Calculated properties

crystal; symmetry; functional; result
FeNiPd intermetallic; C2/m; r2SCAN+SOC; "orbital moments (spins along [1 0 0.43], Fe) 0.063 μB; orbital moments (spins along [1 0 0.43], Ni) 0.064 μB; orbital moments (spins along [1 0 0.43], Pd) 0.027 μB; orbital moments (spins along [0.04 0 1], Fe) 0.049 μB; orbital moments (spins along [0.04 0 1], Ni) 0.047 μB; orbital moments (spins along [0.04 0 1], Pd) 0.021 μB"
scandium manganese iron boride ScMnFeB₂; I4̄m2; r2SCAN+SOC; "orbital moments (spins along c, Mn) 0.014 μB; orbital moments (spins along c, Fe) 0.037 μB; orbital moments (spins along a, Mn) 0.009 μB; orbital moments (spins along a, Fe) 0.031 μB"